DFT results

compound & symmetry & system & method & remark & electron effective mass [electron masses] & expt. \\
\hline
Y4S3O4 & Amm2, No. 38 & at 3 GPa & PBEsol & - & 0.33 & - \\
AgCuMgSiSe4 & I-4, No. 82 & - & r²SCAN & - & 0.16 & - \\
NaBaTiBiO6 & F-43m, No. 216 & (001) plane strained biaxially by -0.5% & SCAN+rVV10 & doubtful & 0.35 & - \\
Sr2CaSn3O9 & Pm, No. 6 & - & r2SCAN+D3(BJ) & - & 0.38 & - \\
CdMgSe2 & P3m1 & - & PBEsol & - & 0.12 & - \\
BaNbSbO6 & P312, No. 149 & - & r²SCAN & - & 0.71 & - \\
C17H22B10 & P-1, No. 2 & - & rVV10 & doubtful & 5.57 & - \\
CdZn4S2Se3 & R3m, No. 160 & - & PBEsol & - & 0.11 & - \\
SiGeC2 & P3m1 & - & MS0 & - & 0.39 & - \\
Tl3Bi3Te5Se & Cm & - & r²SCAN & - & 0.13 & - \\
AuPbSeF & P4/nmm, No. 129 & in the AgPbSeF lattice & HSE06 & - & 0.32 & - \\
NaBaHgBi & F-43m, No. 216 & - & LMBJ & - & 0.22 & - \\
RuAs4 & C222_1, No. 20 & - & r²SCAN & - & 0.41 & - \\
LiLa2FeO6 & R-3, No. 148 & (11-20) plane strained biaxially by -3% & PBEsol & not the ground state; doubtful & 1.03 & - \\
MgSnPSb & I2_12_12_1, No. 24 & in the MgSnPAs lattice & r²SCAN & - & 0.22 & - \\
B2PAs & R3m, No. 160 & - & PBEsol & - & 0.30 & - \\
MgHg3S4 & P-43m, No. 215 & - & HSE06 & - & 0.13 & - \\
CsLuCl2Br2 & R3m, No. 160 & at 2 GPa & rev-vdW-DF2 & doubtful & 1.67 & - \\
MgScNO & Pbcm, No. 57 & - & PBEsol & - & 0.61 & - \\
KBa2O6Br & R-3 & on the lattice of KBa2O6I & r²SCAN & - & 0.70 & - \\
Mg2HgZn2Se5 & I-4m2, No. 119 & - & r²SCAN & - & 0.15 & - \\
barium chromate (BaCrO4) & I4_1/a, No. 88 & uniaxial strain ∥ [100]: -1% & TM & - & 3.16 & - \\
krypton (Kr) & Fm-3m, No. 225 & (111) plane strained biaxially by +1% & HSE06+D3 & - & 0.52 & unstrained Kr (solid, Fm-3m): electron mass 0.5 m_e (from Wannier series of methyl iodide impurity, impurity absorption spectra) \\
zinc sulfide (ZnS) & P3m1, No. 156 & - & PBEsol & - & 0.17 & ZnS (hexagonal (C6v)): electron mass 0.28 m_e (single crystal) \\
Hf2ZrGeO8 & P-42m & - & LDA & - & 1.55 & - \\
C4H4Br2 & P-1 & - & MS-PBEl & - & 1.57 & - \\
Li4In2Al2Se3S5 & P1 & +0.5% biaxial strain in the (100) plane & PBEsol & - & 0.31 & - \\
Ga4TeSe3 & P6_3mc, No. 186 & uniaxial strain ∥ [1-100]: +1% & r2SCAN+D4 & - & 0.12 & - \\
K3NaAu2Sb2 & Pm, No. 6 & - & v2-sregTM & - & 0.28 & - \\
Ga3B5N7P & P3m1 & - & r²SCAN & - & 0.87 & - \\
Pb3S2Se & P63/mmc & - & vdW-DF3-opt1 & - & 0.27 & - \\
SnGeO4 & Cmmm & - & vdW-DF-C09 & - & 0.18 & - \\